DFT results

At the PBE+D3(BJ) level, WTiO$_{4}$ in P-6m2 shows a formation energy of -2.19 eV per atom.

At the PBEsol level, SnSi$_{2}$Ge$_{3}$ in I-4m2 shows a formation energy of 0.06 eV per atom.

According to PBE, TiCoNi$_{3}$Si$_{10}$ in R3m has a formation energy of -0.36 eV per atom.

According to PET-MAD-S 1.6 (machine-learned potential), Hg$_{2}$Be$_{3}$S$_{4}$Se in R3m has a formation energy of -0.65 eV per atom.